Crystal, Space group, System, measured, Method, Remark, Result
D019 Ti3Sn, -, "(0001) surface, t_film = 9.4 Å", -, r2SCAN meta-GGA, -, average distance from each atom to its closest neighbor 2.813 Å; vertical distance between the film's topmost and bottommost nuclei 7.671 Å; shortest interatomic distance d_min 2.776 Å
Y3MnAl3Ge2, P-62m, "neutral Y-on-Al antisite, 27-atom cell", -, HSE06 hybrid DFT, not the ground state, DOS near EF (about ±0.4 eV) 0.357 states/eV per atom; spin polarisation near the Fermi level -2.82 %; total spin moment per cell 8.825 μB; maximum local spin moment 3.802 μB
FeRuP2, "C2, no. 5", -, -, r2SCAN meta-GGA, -, isotropic aggregate VS 3.001 km/s; Debye characteristic temperature from elastic data 432.1 K
NbVRh2In, I4mm, -, -, DFT (PBEsol), "doubtful: the average over energy may be far from the value at the Fermi level itself, and can even change the other way", DOS near EF (about ±0.4 eV) 0.821 states/eV per atom
aluminum trifluoride, "Pm-3m, no. 221", -, AlF3 (R-3c): band gap = 11.0 eV (approximate value), HSE06 hybrid DFT, -, theoretical largest Eg near the Fermi energy 10.09 eV; theoretical gap between the highest occupied and lowest unoccupied levels 10.09 eV
Y3Pd12Bi, "P4/mmm, no. 123", "neutral Y interstitial, supercell of 32 atoms", -, r2SCAN meta-GGA, -, max. displacement of host atoms 1.292 Å
dinickel silicide, "Fm-3m, no. 225", "(111) surface, t_film = 9.1 Å", -, DFT (PBEsol), -, E_surf 1.63 J/m^2
Ba2HfOS3, "Immm, no. 71", -, -, r²SCAN+D3(BJ), -, me* 0.59 mₑ
ZrMnPt2, -, "(100)-oriented slab, ≈8 Å thick, Mn → Fe substitution at the outermost Mn sites", -, HSE06 hybrid DFT, doubtful, vacuum work function 4.14 eV
Zr4SnPN2, "P-6m2, no. 187", "neutral O at an interstitial site, 32-site supercell, all Δμ = 0 relative to the elemental phases", -, DFT-LDA, doubtful: it includes the strain energy of another functional's geometry, E_form -3.01 eV
Pb4GeTe5, R-3m, "(11-20) surface, 8.9 Å film", -, r2SCAN meta-GGA, -, ionization potential 4.86 eV
Fe3CoPtNi, "Amm2, no. 38", -, -, AM05, -, DOS near EF (about ±0.4 eV) 1.115 states/eV per atom; spin polarisation near the Fermi level -22.21 %; maximum local spin moment 2.608 μB